Calculated properties

At the HSE06 level, SrGe₂I₆ (space group C2/m, No. 12) (-2% (001) biaxial strain) shows a calculated Eg of 2.9 eV. At the MS2 level, MgZnS₂ (space group Pmc2₁, No. 26) (uniaxial strain ∥ [010]: -3.6%, transverse dimensions constant) shows a calculated Eg of 3.2 eV. At the HSE06 level, Al₃BNP₃ (space group Cm, No. 8) (-2% (010) biaxial strain) shows a calculated Eg of 1.1 eV. At the LDA level, γ-Ca₂SiO₄ shows a calculated Eg of 4.0 eV.